Calculated properties

Mg7InSn2 (I4/mmm) / DFT (r2SCAN) / Im ε_inter at ħω = 0.5 eV: 17 / Im ε_inter at ħω = 0.75 eV: 16 / Im ε_inter at ħω = 1 eV: 16 / Im ε_inter at ħω = 1.25 eV: 19 / Im ε_inter at ħω = 1.5 eV: 27 / Im ε_inter at ħω = 2 eV: 39
C6 F12 Te2 (P2₁/c) / r²SCAN+rVV10 / V/N: 14 A^3/atom
Hf2 Ir1 Rh1 (Cmcm) / DFT (r2SCAN) / Im ε_inter at ħω = 0.5 eV: 42 / Im ε_inter at ħω = 0.75 eV: 33 / Im ε_inter at ħω = 1 eV: 28 / Im ε_inter at ħω = 1.25 eV: 27 / Im ε_inter at ħω = 1.5 eV: 25 / Im ε_inter at ħω = 2 eV: 20
KCeAgSe3 (P21/m) / DFT (r2SCAN) / non-SOC r2SCAN band gap: 0.36 eV